At the DFT (r2SCAN) level, Hf2Co3Ga (#166) shows a formation energy from the elements of -0.3 eV/atom.

According to HSE06+D3(BJ), C4H4Cl2HgN2 (#15) has a formation energy from the elements of -0.1 eV/atom.